First-principles data

| formula | symmetry | functional | max. long-lived d moment (PM state) [μ_B] | largest instantaneous d-electron local moment [μ_B] |
|---|---|---|---|---|
| cubic ZnTiIrGa | F-43m, #216 | PBEsol+DMFT | 0.000 | 1.609 |